First-principles data

formula & symmetry & system & method & result \\
\hline
TmNi₂P₂ & #139 & - & vdW-DF-cx+U+SOC & DOS within ~0.2 eV of EF 0.833 states/eV per atom; largest local spin magnetic moment μ_spin 1.175 μ_B; maximum on-site orbital magnetic moment (absolute value) 2.074 μ_B \\
Sr₃ScFe₂O₉ & #164 & - & HSE06 & DOS within ~0.4 eV of EF 0.109 states/eV per atom; spin polarization near the Fermi level 97.11 %; largest local spin magnetic moment μ_spin 3.264 μ_B \\
Mo2PtPd6 & C2/m & (001) surface, 11.6 Å film & r²SCAN & DOS within ~0.2 eV of EF 1.061 states/eV per atom \\
Sr₂Pb & #62 & - & HSE06 & calculated direct gap Eg,dir 0.279 eV \\